DFT results

Crystal, Symmetry, System, Method, Result
Fe3Ru, "P-6m2, No. 187", no spin, r²SCAN, modulus of elasticity in shear 188 GPa; elastic modulus (E) 471 GPa
(10-1)-oriented GeNiO2 surface, "P21, No. 4", -, r2SCAN+U, valence band maximum below the vacuum level 5.34 eV
(001)-oriented Pd4SiSr surface, "Pnma, No. 62", -, r²SCAN, γ_surf 1.10 J m-2
Cu3O4Si, "P4/n, No. 85", -, r2SCANh, magnetic moment per atom 0.00 Bohr magnetons per atom
C4TaTi3, "Pm-3m, No. 221", -, r²SCAN, enthalpy of formation -0.96 eV/atom
As2S2Te, "C2/m, No. 12", "scheme: MBD, parts: chains", HSE06+TS, interchain Eb (HSE06+TS) 270 meV/Å
N2Sr2Zn, "I4/mmm, No. 139", -, HSE, theoretical band gap Eg 1.69 eV
Sc2ZnS, Cmcm, -, r²SCAN, magnetic moment per atom 0.00 Bohr magnetons per atom
K2Mn3O7, "P-1, No. 2", -, r²SCAN, max. atomic moment 2.41 μB; saturation magnetic polarisation Js 0.00 T; energy advantage of parallel spin alignment over the best alternative arrangement -14 meV per magnetic atom
AgCd2InSe4, "I-42m, No. 121", -, r2SCAN+rVV10, modulus of elasticity in shear 13 GPa; elastic modulus (E) 37 GPa
AsInSe, "Pnma, No. 62", -, DD-RSH-CAM with spin-orbit coupling, theoretical band gap Eg 1.46 eV
(10-12)-oriented Mg2P2Zn surface, "P3m1, No. 156", -, r²SCAN, γ_surf 0.73 J m-2
AgCoF5, "C2/c, No. 15", -, r2SCAN+U, enthalpy of formation -1.79 eV/atom
AgCd2AlTe4, I-42m, -, AFQMC on cohesion (against r2SCAN), AFQMC correction to the cohesive energy 0.06 eV/atom
(110)-oriented FeIrO4 surface, "I41md, No. 109", -, r²SCAN, γ_surf 1.61 J m-2
YV6Sn6, P6/mmm, -, r²SCAN, bulk modulus B0 129 GPa